DFT results

DFT-HSE06 run on α-quartz SiO2 in P3221, P on O's site, charge +1, spin 1, about C1 symmetry, nucleus: O with 2 Si at 1.59 to 1.62 Å, 3.09 Å from the atom with the most spin (remark: the ground state is unsure) finished: site-projected net spin of p character (PAW sphere) = 0.028 electrons